First-principles data

1. m-zirconium(IV) oxide, Y<sub>Zr</sub>–Sc<sub>Zr</sub> center, charge -1, spin 1/2, about C1 symmetry, nucleus: Zr with 7 O at 2.06 to 2.19 Å, 2.18 Å from the atom with the most spin: PBEsol on HSE06 geometries (remark: this charge is never the stable one; the isotropic part is numerically unsure by about 3 MHz; the isotropic part lacks core polarization) isotropic ⁹¹Zr hyperfine coupling a 7.71 MHz
2. hafnium zirconate in Pc, V<sub>Hf</sub>–W<sub>Hf</sub> center, polar orthorhombic phase, Hf and Zr in alternate (001) planes, charge -3, spin 1/2, about C1 symmetry, nucleus: Zr with 7 O at 2.04 to 2.27 Å, 3.49 Å from the atom with the most spin: r2SCAN on HSE06 geometries (remark: hardly checked against measurements for such a metal; the isotropic part is numerically unsure by about 3 MHz; the isotropic part lacks core polarization; in a test radical the isotropic part was over 25% off the all-electron value) isotropic ⁹¹Zr hyperfine coupling a -5.23 MHz